Calculated properties

HSE06 run on pyrochlore-type indium pyrosilicate finished: calculated minimum direct band gap = 4.22 eV, calculated band-gap energy (incl. SOC) = 3.71 eV
HSE06+D3 run on Au4BiSb4P7F48 in P1 finished: calculated bandgap energy = 5.2 eV
r²SCAN run on TaTiC2 in R-3m, (10-14)-oriented surface, slab: large finished: r²SCAN adsorption energy of H = 0.13 eV, r²SCAN adsorption energy of S = -0.80 eV, r2SCAN adsorption energy of H relative to that of S = 0.93 eV
r²SCAN run on Nb12Sn7O44 in P-1, (010)-oriented surface finished: surface energy per unit area = 1.1 J/m²
RPA, on RPBE's structures run on Pd2Ca2Sb in Fdd2, (010)-oriented surface finished: RPA adsorption energy of H = -0.47 eV, adsorption energy of CO in the random phase approximation = -0.95 eV, adsorption energy difference (H minus CO) in the random phase approximation = 0.48 eV
r²SCAN run on Zr5Te4 in I4/m finished: formation energy = -1.0 eV/atom
HSE06 run on Al2ZnAs2Te in Pca2_1 finished: calculated minimum direct band gap = 2.36 eV
r²SCAN run on Hf2Sb in I4/mmm, (114)-oriented surface finished: surface energy per unit area = 1.3 J/m²
HSEsol run on Ba16CuAl6NbSb8S40 in Cm finished: V/N = 26 Å³ per atom
r²SCAN run on RuPd5Te4 in C2 finished: density ρ = 8.92 g/cm3, cohesive energy = 3.88 eV/atom, density of states at the Fermi level = 0.505 per eV per atom
r²SCAN run on HgRh2Mg2 in Cmcm finished: V/N = 17 Å³ per atom
BEEF-vdW run on CoNiBeSi in F-43m (remark: the magnetic order is undecided) finished: net spin moment = 0.2 μ_B/atom
HSE06 run on samarium stannate (Sm2Sn2O7) in Fd-3m (remark: 4f levels left out) finished: calculated bandgap energy = 4.5 eV
HSE06 run on W8Cu7PbO32 in C2 finished: formation energy = -1.6 eV/atom
an optimally tuned hybrid (PBE-based, with a spin-orbit correction) run on TlAsO2 in Pbcm finished: calculated energy difference ΔEg between the smallest direct and fundamental band gaps using the optimally tuned (OT) hybrid = 0.00 eV
HSE06 run on Rh2Ga4O9 in P-3c1 finished: calculated bandgap energy = 3.5 eV
r²SCAN run on Ir6Sr3KO19 in R3 finished: formation energy = -1.4 eV/atom
r²SCAN run on Mo2VTaB4 in Pm finished: formation energy = -0.7 eV/atom
r²SCAN run on MgZn3Te4 in P-43m finished: net spin moment = 0.0 μ_B/atom
r²SCAN run on Mn3VN4 in Pm-3m finished: bulk modulus B = 219 GPa
r²SCAN run on delafossite AgRhO2 in R-3m, (01-12) surface finished: surface energy per unit area = 1.2 J/m²
r2SCAN+rVV10, averaged at 300 K run on GaAlO3 in Pna21 finished: average effective mass of holes = 12.03 m_0
r²SCAN run on LaY7N8 in Fm-3m finished: V/N = 15 Å³ per atom
HSE06 run on orthorhombic copper germanium selenide in Imm2 finished: calculated minimum direct band gap = 0.09 eV, calculated band-gap energy (incl. SOC) = 0.07 eV; vs expt.: band gap 0.8 eV, band gap 0.78 eV (direct)